HfO2 (space group Pca21, #29), titanium-yttrium pair (Ti_Hf–Y_Hf) / PBE0 (remark: the host may rearrange around Ti_Hf–Y_Hf(+1)) / ε(0/+) − Ev: 0.98 eV